{"compound": "R-stacked bilayer WSe2 sliding from the AbA BcB to the AbA CaC configuration", "system": "sites labeled bottom to top, uppercase for anions and lowercase for cations", "method": "rev-vdW-DF2", "remark": "not checked against measurements", "a (fixed at the monolayer value) [Å]": 3.299, "change in the electrostatic potential step (top vacuum minus bottom vacuum) [mV]": 106.6, "switchable 2D polarization (half the absolute change in out-of-plane dipole moment per unit area) [pC/m]": 0.472, "2D stiffness coefficient C11 of a single layer [N/m]": 124.9, "2D stiffness coefficient C12 of a single layer [N/m]": 22.6}